Computed values

* gaseous MoCl4(NCMe)2, name: bis(acetonitrile)tetrachloromolybdenum: ωB97M-V//ωB97X-D3(BJ) (remark: not checked against measurements; the ion may have a lower form) adiabatic electron affinity 2.69 eV
* gaseous Cu(nacnac)(NCMe), name: (acetonitrile)(N,N'-dimethyl-2,4-pentanediiminato)copper: r2SCAN-D4//ωB97X-D3(BJ) (remark: not checked against measurements; the ion may have a lower form; the ion is at best metastable; a dipole-bound anion wouldn't show in this basis) adiabatic electron affinity -0.23 eV
* gaseous TiH3, name: titanium trihydride: PBE0-D3(BJ)//ωB97X-D3(BJ) adiabatic electron affinity 1.19 eV
* gaseous AlMe2(AsH3), name: (arsine)dimethylaluminium: ωB97M-V//ωB97X-D3(BJ) (remark: not checked against measurements) adiabatic electron affinity (the anion is in loosely held pieces) 0.83 eV, anion vertical detachment energy (the anion is in loosely held pieces) 1.29 eV
* gaseous SiCl(OMe)3, name: chlorotrimethoxysilane: CCSD(T)//ωB97X-D3(BJ) (remark: not checked against measurements; the ion is at best metastable) adiabatic electron affinity -0.82 eV, anion vertical detachment energy 1.96 eV
* gaseous TaOBr, name: bromooxotantalum: PBE0-D3(BJ)//ωB97X-D3(BJ) (remark: not checked against measurements; a ground state's spin is unsure; lacks much of the ion's spin-orbit lowering) adiabatic electron affinity 1.75 eV
* gaseous NbF4(NMe3), name: tetrafluoro(trimethylamine)niobium: ωB97M-V//ωB97X-D3(BJ) (remark: not checked against measurements) adiabatic electron affinity 0.65 eV